Calculated properties

| crystal | space group | system | theory | result |
|---|---|---|---|---|
| barium aluminum telluride BaAl2Te4 | P4/nbm | - | HSE06 + SOC | intrinsic Seebeck coefficient at 900 K with DOS scattering -1057 μV/K |
| Sr2Cu2ZnO2Se2 | I4/mmm | - | HSE06 + SOC | intrinsic carrier concentration n_i at T = 900 K 3.6e+14 per cm³ |
| intermetallic ZrAuAl | Pnma | Au-197 Moessbauer spectrometry | DFT-r2SCAN | gold quadrupole splitting Δ 1.35 mm/s; electric field gradient V_zz at Au 12.6 ×10²¹ V/m²; EFG asymmetry parameter η at the Au site 0.27 |
| MoNiAsO | Pmmn | - | DFT-r2SCAN | hull distance 371 meV per atom; cohesive energy of the solid 4.60 eV/atom; N(E_F) 0.40 per eV per atom; bare Sommerfeld coefficient 3.80 mJ/(mol K²); density 8.48 g/cc |
| YAl3N4 | Cm | Sm on Y's site, in the growth that favours it most | r2SCAN with HSE06 band edges | formation energy at the VBM for charge state +2 0.48 eV; formation energy at the VBM for charge state +1 0.01 eV; formation energy at the VBM for charge state 0 0.37 eV |
| PaOBr | P2/m | - | r2SCAN+rVV10 | mean Bader basin volume V_Bader of Pa 20.7 Å^3; mean Bader basin volume V_Bader of O 11.5 Å^3; mean Bader basin volume V_Bader of Br 34.3 Å^3 |
| YCoNi2 | R-3m | - | r2SCAN + SOC | magnetic anisotropy constant K 0.20 MJ/m³; MCA energy 0.072 meV per magnetic atom |
| barium titanium molybdenum oxide Ba3TiMo2O9 | C2 | - | r2SCAN+U shifted to the HSE06 gap | refractive index at 589 nm 1.84 |
| ordered MnNiGe0.5Si0.5 | Pmc21 | - | r2SCAN + SOC | magnetic anisotropy constant K 0.052 MJ/m³; MCA energy 0.012 meV per magnetic atom |
| thallium technetium bromide Tl2TcBr6 | Fm-3m | - | r2SCAN + SOC | μ_orb of Tc (spins ∥ c) 0.030 μ_B; μ_orb of Br (spins ∥ c) 0.003 μ_B; orbital moment of Tc for a-axis magnetisation 0.030 μ_B; orbital moment of Br for a-axis magnetisation 0.003 μ_B |
| BaMo2O5(SeO3)2 | Cmc21 | at 300 K | DFT-r2SCAN | lattice thermal conductivity κ_L in the a direction 1.4 W/mK; κ_L along b 1.0 W/mK; lattice thermal conductivity along the c axis 1.1 W/mK |
| Ca2(C2O4)Cl2·2H2O | C2/m | hole carriers | HSE06 + SOC | S at carrier concentration 1e+18 cm⁻³ and T = 900 K 824 μV/K; S at carrier concentration 1e+19 cm⁻³ and T = 900 K 626 μV/K; S at carrier concentration 1e+20 cm⁻³ and T = 900 K 427 μV/K; S at carrier concentration 1e+21 cm⁻³ and T = 900 K 227 μV/K |